Calculations on ZrO [C2/m, No. 12] with DFT (r2SCAN) yield a Zr–neighbour distance averaged over the 4 closest atoms of 2.247 angstrom. With DFT (r2SCAN), we obtain for ordered Zr₀.₅Ti₀.₅FeH [C2/m, No. 12] a Zr–neighbour distance averaged over the 4 closest atoms of 2.224 angstrom.